{"compound": "LaRhAl4", "space_group": "Pmma", "method": "r²SCAN", "remark": "metallic, and in good metals electrons carry most of the heat", "Pugh's ductility index (B/G)": 1.61, "speed of sound (longitudinal) [km/s]": 5.82, "transverse speed of sound [km/s]": 3.39, "mean sound speed [km/s]": 3.76, "Debye temperature θ_D [K]": 419, "glass limit of κ_lat [W/m·K]": 0.98}
{"compound": "Pd5TlP", "space_group": "P4/mmm", "method": "r²SCAN", "absorption cross section per unit volume of a small sphere in water from 400 to 700 nm [μm²/μm³]": 17, "absorption cross section per unit volume of a small sphere in water from 700 to 1350 nm [μm²/μm³]": 3.8}
{"compound": "Sr2PN3", "space_group": "Cmcm", "method": "r²SCAN", "Pugh's ductility index (B/G)": 1.79, "speed of sound (longitudinal) [km/s]": 6.50, "transverse speed of sound [km/s]": 3.68, "mean sound speed [km/s]": 4.10, "Debye temperature θ_D [K]": 493, "glass limit of κ_lat [W/m·K]": 1.3}
{"compound": "Ba3Fe2O5Br2", "space_group": "I2_13", "method": "r²SCAN+U", "shear modulus [GPa]": 23.4, "Young modulus [GPa]": 62.8, "Poisson's ratio ν": 0.35, "mass density [g/cc]": 4.93, "bulk modulus −V(∂P/∂V) [GPa]": 67.6, "A^U": 0.39}
{"compound": "Cs2Ni3S4", "space_group": "Fmmm", "method": "r²SCAN", "energy spacing of the two uppermost valence bands [eV]": 0.03}
{"compound": "CsKPaF6", "space_group": "P-31c", "method": "HSE", "theoretical min. direct gap [eV]": 2.99}
{"compound": "Ca2FeZnN", "space_group": "P4/mmm", "method": "r²SCAN", "real dielectric function ε_1(633 nm)": 1.6, "ε_2 at 633 nm": 12}
{"compound": "Sc5Cu4In", "space_group": "P4/mmm", "method": "r²SCAN", "remark": "metallic, and in good metals electrons carry most of the heat", "Pugh's ductility index (B/G)": 2.02, "speed of sound (longitudinal) [km/s]": 5.24, "transverse speed of sound [km/s]": 2.86, "mean sound speed [km/s]": 3.19, "Debye temperature θ_D [K]": 362, "glass limit of κ_lat [W/m·K]": 0.89}
{"compound": "Ti2In", "space_group": "Cmcm", "method": "r²SCAN+SOC", "magnetocrystalline anisotropy energy per unit volume [MJ/m³]": 0.13, "MCA energy [meV per magnetic atom]": 0.022}
{"compound": "Ba4BiSbAt2", "space_group": "P2/m", "method": "r²SCAN+rVV10", "energy above the convex hull [meV atom⁻¹]": 0.0, "mass density [g/cc]": 5.74, "E_form (SOC) [eV atom⁻¹]": -1.474}
{"compound": "ScAuZnIn", "space_group": "F-43m", "method": "r²SCAN", "enthalpy of formation [eV atom⁻¹]": -0.50}
{"compound": "La2MgRh3Ga4", "space_group": "P-4m2", "method": "r²SCAN", "remark": "metallic, and in good metals electrons carry most of the heat", "Pugh's ductility index (B/G)": 6.19, "speed of sound (longitudinal) [km/s]": 4.04, "transverse speed of sound [km/s]": 1.47, "mean sound speed [km/s]": 1.67, "Debye temperature θ_D [K]": 185, "glass limit of κ_lat [W/m·K]": 0.53}
{"compound": "Sc2Cu2Bi", "space_group": "P4/mbm", "method": "r²SCAN", "plasma energy ħω_p [eV]": 3.09, "Fermi velocity v_F (rms) [×10⁵ m/s]": 4.90, "ρλ [×10⁻¹⁶ Ω m²]": 26.2, "smallest intraband plasma frequency [eV]": 2.47, "largest principal value of ω_p [eV]": 4.06, "electrical resistivity times electron mean free path (ρ·λ) for transport along the best axis [×10⁻¹⁶ Ω m²]": 14.0}
{"compound": "Zn12Al17", "space_group": "I-43m", "method": "r²SCAN", "plasma energy ħω_p [eV]": 5.68, "Fermi velocity v_F (rms) [×10⁵ m/s]": 7.63, "ρλ [×10⁻¹⁶ Ω m²]": 12.8}
{"compound": "PuZn2P2", "space_group": "P-3m1", "method": "r²SCAN", "ρ × λ (worst axis) [×10⁻¹⁶ Ω m²]": 165, "current spin polarization [%]": 32}
{"compound": "C16H22N2O5", "space_group": "P1", "method": "HSE", "theoretical VBM–CBM gap [eV]": 4.15}